First-principles data

Compound & Space group & Case & Theory & Result \\
\hline
tetragonal Fe6Ni2PdPt & P4mm & - & HSE06 hybrid DFT & density of states within about 0.4 eV of the Fermi energy 0.342 states/eV per atom; electron spin polarization in an energy window around EF -38.78 %; largest single-site spin moment (m_max) 3.514 μB \\
rhombohedral LaMg9Y2 & R-3m & Ba on the La site (Ba_La), substitution level 1/4 & DFT (PBEsol) & density of states within about 0.4 eV of the Fermi energy 0.895 states/eV per atom \\
rhombohedral ordered Cd0.5Zn0.5Se0.5Te0.5 & R3m & neutral Se vacancy (V_Se), cell size N_atoms = 28 & HSE06 hybrid DFT & average nearest-neighbor outward relaxation at the defect site 0.118 Å; largest displacement of a host atom 1.140 Å \\
monoclinic CuNiRu2 & P2/m & - & rev-vdW-DF2 & density of states within about 0.4 eV of the Fermi energy 1.242 states/eV per atom \\